DFT results

Within r²SCAN+rVV10, a C atom (bonded to 3 H and N) of intact adsorbed MeNH2 on bare Rh(111) (coverage 1.01 per nm²) is found to have a bond length C-H of 1.09 Å, a bond length C-N of 1.48 Å and a height above the adsorbate-free surface's top heavy atom of 3.0 Å.

Within r²SCAN+rVV10, a C atom (bonded to 3 H and Al) of intact adsorbed AlMeCl2 on amorphous Al$_{2}$O$_{3}$ surface at a coverage of 7.2 OH per nm² (surface concentration Γ = 0.90 nm⁻²) (remark: one small patch, and a learned potential made the glass; the surface is metastable, as it has a lower form) is found to have a bond length C-H of 1.09 Å, a bond length C-Al of 1.93 Å and a height above the adsorbate-free surface's top heavy atom of 2.6 Å.

A C atom (in C3H7Cl2HfO; bonded to 3 H and C; one of 2 alike) of the adsorbed product of the step O-HfCl3* + iPrOH → O-HfCl2(OiPr)* + HCl (earlier: HfCl4 binds at O-H and loses Cl as HCl) on α-cristobalite SiO2(101) with 4.9 single silanols per nm² (coverage 0.61 per nm²) was studied in r²SCAN+rVV10 (remark: the product may have lower forms), where its bond length C-H equals 1.09 Å, its bond length C-C equals 1.52 Å and its height above the adsorbate-free surface's top heavy atom equals 1.7 Å.

Within r²SCAN+rVV10, a C atom (bonded to H and 2 C; one of 5 alike) of intact adsorbed aniline on amorphous HfO2 with 6.7 OH per nm² (coverage 0.84 per nm²) (remark: one small patch, and a learned potential made the glass) is found to have a bond length C-H of 1.09 Å, a bond length C-C of 1.39 Å and a height above the adsorbate-free surface's top heavy atom of 0.3 Å.

Within r²SCAN+rVV10, a C atom (in C5HF6O2; bonded to H and 2 C) of reacted hexafluoroacetylacetone (enol) (split into C5HF6O2 (on Zr) and H (on O)) on bare monoclinic ZrO2(-111) (coverage 0.75 per nm²) (remark: other products may be lower) is found to have a bond length C-H of 1.08 Å, a shortest bond length C-C of 1.39 Å, a longest bond length C-C of 1.40 Å and a height above the adsorbate-free surface's top heavy atom of 2.5 Å.

Within r²SCAN+rVV10, a C atom (in C4H10AlO; bonded to 3 H and Al) of reacted AlMe2(OiPr) (split into C4H10AlClO (with Cl from the slab, with no bond to the surface) and CH3 (on Si)) on chlorine-passivated Si(100)-2×1 surface with a single Cl on every dimer atom (surface concentration Γ = 0.85 nm⁻²) (remark: other products may be lower) is found to have a bond length C-H of 1.09 Å, a bond length C-Al of 1.93 Å and a height above the adsorbate-free surface's top heavy atom of 3.2 Å.

Within r²SCAN+rVV10, a C atom (bonded to H and 2 C; one of 4 alike) of intact adsorbed benzotriazole on Mo(110)-(2×1) with 0.5 ML of O in threefold hollow sites (surface concentration Γ = 0.89 nm⁻²) is found to have a bond length C-H of 1.08 Å, a bond length C-C of 1.39 Å and a height above the adsorbate-free surface's top heavy atom of 2.5 Å.

Within r²SCAN+rVV10, a C atom (bonded to 2 H, N and C) of intact adsorbed HNEtMe on pristine (010) facet of Pnma NiSi (smallest lattice constant b) (surface concentration Γ = 0.89 nm⁻²) (remark: the thin slab distorts; the surface is metastable, as it has a lower form) is found to have a bond length C-H of 1.09 Å, a bond length C-N of 1.50 Å, a bond length C-C of 1.51 Å and a height above the adsorbate-free surface's top heavy atom of 2.4 Å.

Within r²SCAN+rVV10, a C atom (in C2H5; bonded to 2 H and C, and to Al and 2 Ni of the surface) of reacted GaEt3 (split into C4H10Ga (on Al and Ni) and C2H5 (on Al and Ni)) on bare NiAl(110) (coverage 1.08 per nm²) (remark: other products may be lower) is found to have a bond length C-H of 1.11 Å, a bond length C-C of 1.55 Å, a bond length C-Al (to the surface) of 2.13 Å, a shortest bond length C-Ni (to the surface) of 2.35 Å, a longest bond length C-Ni (to the surface) of 2.36 Å and a height above the adsorbate-free surface's top heavy atom of 1.7 Å.

A C atom (bonded to 2 H and 2 C; 3.7 Å above the adsorbate-free surface's top heavy atom; one of 3 alike) of intact adsorbed HexSH on uncovered (0001) face of ruthenium (surface concentration Γ = 0.99 nm⁻²) was studied in r²SCAN+rVV10 (remark: at best metastable, as a reacted form is lower), where its bond length C-H equals 1.10 Å and its bond length C-C equals 1.52 Å.

Within r²SCAN+rVV10, a C atom (bonded to 3 H and C; one of 4 alike) of gaseous tetraethoxygermane (Ge(OEt)4) (free molecule) is found to have a bond length C-H of 1.09 Å and a bond length C-C of 1.51 Å.

Within r²SCAN+rVV10, a C atom (in C6H15O3Si; bonded to 2 H, O and C; C-O 1.44 Å, C-C 1.52 Å) of the adsorbed product of the step O-H* + Si(OEt)4 → O-Si(OEt)3* + EtOH on amorphous InGaZnO$_{4}$ surface at a coverage of 6.9 OH per nm² (surface concentration Γ = 0.86 nm⁻²) (remark: one small patch, and a learned potential made the glass; the surface is metastable, as it has a lower form; the product may have lower forms) is found to have a bond length C-H of 1.09 Å and a height above the adsorbate-free surface's top heavy atom of 1.3 Å.

Within r²SCAN, a complex of a C-for-N substitution and a H interstitial defect in beta-Si$_{3}$N$_{4}$ [P6$_{3}$/m, no. 176] (defect charge 0, Cs point symmetry) is found to have a bond length C-H (at the defect) of 1.107 Å and a net spin moment of 0 μB.

Within r²SCAN+rVV10, a C atom (bonded to H, O and C) of intact adsorbed MeCHO on uncovered (111) face of copper (surface concentration Γ = 1.14 nm⁻²) is found to have a bond length C-H of 1.11 Å, a bond length C-O of 1.22 Å, a bond length C-C of 1.48 Å and a height above the adsorbate-free surface's top heavy atom of 2.9 Å.

Within r²SCAN+rVV10, a C atom (bonded to 3 H and C; one of 2 alike) of intact adsorbed iPrOH on bare C54-TiSi2(001) (coverage 0.64 per nm²) (remark: the thin slab distorts; the surface is metastable, as it has a lower form) is found to have a bond length C-H of 1.09 Å, a bond length C-C of 1.51 Å and a height above the adsorbate-free surface's top heavy atom of 3.9 Å.